MgCa2P2 [Cmc21, No. 36], T/K = 300 | r2SCAN | lattice thermal conductivity 3.9 W/(m K) | isotopically pure lattice thermal conductivity 3.9 W/(m K) | lattice thermal conductivity in 100 nm grains 2.7 W/(m K) | lattice thermal diffusivity 2.4 mm²/s | isochoric heat capacity 1.60 MJ/(m³ K) | heat capacity weighted anharmonic linewidth percent of frequency 1.4
CuMoO3F2 [P21/m], at 300 K | r2SCAN | lattice thermal conductivity 3.1 W/(m K) | isotopically pure lattice thermal conductivity 3.1 W/(m K) | lattice thermal conductivity in 100 nm grains 2.8 W/(m K) | lattice thermal diffusivity 1.2 mm²/s | isochoric heat capacity 2.54 MJ/(m³ K) | heat capacity weighted anharmonic linewidth percent of frequency 4.4
MoMg2O4 [P4122, No. 91], T/K = 300 | r²SCAN+U | lattice thermal conductivity 15 W/(m K) | isotopically pure lattice thermal conductivity 15 W/(m K) | lattice thermal conductivity in 100 nm grains 7.6 W/(m K) | lattice thermal diffusivity 5.4 mm²/s | isochoric heat capacity 2.73 MJ/(m³ K) | heat capacity weighted anharmonic linewidth percent of frequency 0.94
CaSrTe2 [P4/mmm, No. 123], T/K = 600 | r²SCAN+rVV10 | lattice thermal conductivity 3.5 W/(m K) | isotopically pure lattice thermal conductivity 3.5 W/(m K) | lattice thermal conductivity in 100 nm grains 2.5 W/(m K) | lattice thermal diffusivity 2.9 mm²/s | isochoric heat capacity 1.19 MJ/(m³ K) | heat capacity weighted anharmonic linewidth percent of frequency 4.0